Computed values

| compound | symmetry | theory | result |
|---|---|---|---|
| Al3La4O10 | I4/mmm | r²SCAN | number of electrons in occupied 5d states per La atom 1.2; band center ε_5d − EF of occupied La states -6.36 eV; number of electrons in occupied 4f states per La atom 0.3; band center ε_4f − EF of occupied La states -4.83 eV; number of electrons in occupied 3p states per Al atom 0.6; band center ε_3p − EF of occupied Al states -8.20 eV |
| CuRb3Ge4 | Pmmn | r²SCAN | number of electrons in occupied 4p states per Ge atom 3.0; band center ε_4p − E_VBM of occupied Ge states -1.78 eV |
| Ni2Co | C2/m | r²SCAN | number of electrons in occupied 3d states per Co atom 7.7; band center ε_3d − EF of occupied Co states -2.93 eV; number of electrons in occupied 3d states per Ni atom 8.8; band center ε_3d − EF of occupied Ni states -2.37 eV |
| LaPtP | P63/mmc | r²SCAN | number of electrons in occupied 5d states per La atom 2.0; band center ε_5d − EF of occupied La states -3.35 eV; number of electrons in occupied 4f states per La atom 0.2; band center ε_4f − EF of occupied La states -2.36 eV; number of electrons in occupied 5d states per Pt atom 8.9; band center ε_5d − EF of occupied Pt states -3.87 eV |